We ran WC on PbFCl-type BaFCl and found that its theoretical band gap is 5.3 eV.
When a two-dimensional structure of NiClI (in-plane ε_xx = ε_yy = +1%) is calculated with r2SCAN, the theoretical band gap is 0.9 eV.
When ordered WSe1.5Te0.5 [Imm2] (-1.5% equibiaxial strain in (010), other strain components zero) is calculated with PBE+D3(BJ), the theoretical band gap is 0.8 eV.
We ran r2SCAN on TlSbO3 [R-3] (fixed BiSbO3 cell) and found that its theoretical band gap is 0.8 eV.
We ran HSE06@PBE on beta-TaNO [P21/c] (-0.8% biaxial strain in the (010) plane) and found that its theoretical band gap is 3.2 eV. Experiment gives unstrained TaNO (P21/c) a band gap of 2.29 eV.
We ran PBE on ordered Sc0.25In0.75N [Cm] and found that its theoretical band gap is 0.8 eV.
When GaIn2As3 [P3m1] is calculated with r2SCAN+D4 (remark: doubtful: so small a gap may close between the k-points), the theoretical band gap is 0.1 eV.
We ran PBE0@PBE on Ca2Sr2As2O [Cmm2] and found that its theoretical band gap is 2.7 eV.
When Ga4ZnMgO8 [F-43m] is calculated with HSE06@PBE, the theoretical band gap is 4.3 eV. Experiment gives Zn0.5Mg0.5Ga2O4 (alloy, spinel, Fd-3m) an optical gap of 4.75 eV (single crystal, optical absorption).
When Ta2Nb2C2TeS [Pmm2] is calculated with PBE, the theoretical band gap is 0.0 eV.
When rock-salt silver(I) chloride [Fm-3m] (uniaxial strain ε = -1.5% along [110]) is calculated with GFN1-xTB (tight binding), the theoretical band gap is 1.8 eV. When unstrained AgCl (rock-salt, Fm-3m) is measured, the band gap is 3.2 eV (300 K, indirect).
We ran PBEsol on InYO2Se [P2/m] (pressure: 10 GPa) and found that its theoretical band gap is 0.0 eV.
When HfSSe [P3m1] (+3% shear, axes [0001] and [1-100]) is calculated with HSE06@PBE, the theoretical band gap is 1.3 eV.
When silver gallium telluride [I-42d] is calculated with revPBE+D3(BJ), the theoretical band gap is 0.4 eV. In the lab, it shows a band gap of 1.32 eV (chalcopyrite, 300 K).
When SnTiBa2O6 [Fm-3m] is calculated with PBE, the theoretical band gap is 2.7 eV.
We ran r2SCAN on Ti2HfBa3O9 [Pmm2] (+1.2% isotropic strain within the (100) plane) and found that its theoretical band gap is 2.5 eV.